| Formula | Symmetry | Method | Remark | Computed least direct gap [eV] |
|---|---|---|---|---|
| CsPmSe4Ti | P2_1/m, no. 11 | r²SCAN+rVV10 | 4f levels left out | 2.03 |
| Cl6LiNa2Pu | R3, no. 146 | hybrid DFT (HSE06) | - | 3.71 |